compound & symmetry & theory & bulk modulus [GPa] \\
\hline
TiTaCr2C3 & Cm & PBEsol & 250 \\
NaTb2Mg2Zr4B10 & P-3m1 & r²SCAN+rVV10 & 103 \\